compound; space group; functional; result
La3Zn3Sn2; Cmcm; DFT-r2SCAN; "reflectivity for light of wavelength 450 nm 45 %; reflectivity for light of wavelength 550 nm 47 %; reflectivity for light of wavelength 633 nm 48 %; reflectivity for light of wavelength 650 nm 48 %"
CsRb2KSb2O5; #8; DFT-r2SCAN; "ΔE_hull 14 meV atom⁻¹; crystal binding energy relative to isolated atoms 3.67 eV/atom; crystallographic density D_x 4.16 g/cm³; formation enthalpy with spin-orbit coupling -1.640 eV/atom"
ZnSnBiSb; #160; r²SCAN+rVV10; "unscreened intraband plasma energy 1.99 eV; minimum principal-axis bare plasma energy ħω_p,min 1.91 eV; lowest plasmon energy ħω_pl 13.40 eV; α_s (opaque sample) 58 %; daylight transmittance of a 10 nm film 32 %; energy width ΔE of the hyperbolic window 0.00 eV"
CsHg(NO3)Cl2; #194; DFT-r2SCAN; "principal component of the electric field gradient at the oxygen site 21.3 ×10²¹ V/m²; EFG asymmetry parameter η at the O site 0.79; size of the O NMR quadrupolar coupling C_Q 13.2 MHz; highest pure quadrupole resonance frequency of oxygen 3.60 MHz"
Ba8Pd4Sc3O18; #221; DFT-r2SCAN; ΔE_f -2.5 eV/atom
Rb2Mo(IO3)6; #148; DFT-r2SCAN; "oxygen 2p occupation number per atom 4.8; occupied O 2p band centre relative to the VBM -4.02 eV"
Mn6Rh5Au; Immm; DFT-r2SCAN; "minimum Mn–Rh interatomic distance 2.62 angstrom; minimum Mn–Au interatomic distance 2.68 angstrom"
La5RuTe4; #87; r²SCAN+rVV10; "G-modulus 28.2 GPa; elastic modulus (E) 71.9 GPa; Poisson's ratio σ 0.27; crystallographic density D_x 6.58 g/cm³; bulk modulus (K) 52.8 GPa; elastic anisotropy index Aᵁ 1.3"
BaPdAgSb2; #119; r²SCAN+rVV10; ΔE_f -0.7 eV/atom
Na2NpO2F4; #12; DFT-r2SCAN; "electron density-of-states effective mass 39 m0; effective conduction band density of states (300 K) 6.1e+21 cm^-3; energy of the next same-spin conduction band above the lowest conduction band 0.27 eV; density of states effective mass of holes 40 m0; N_V (300 K) 6.2e+21 cm^-3; VB1–VB2 splitting in the spin channel of the VBM 1.13 eV"
Li2CuAs; #194; DFT-r2SCAN; product of resistivity and electron mean free path along the least favourable axis 166 ×10⁻¹⁶ Ω m²
RbPbTmBr6; #149; r²SCAN+rVV10; electron effective mass m* 2.00 m0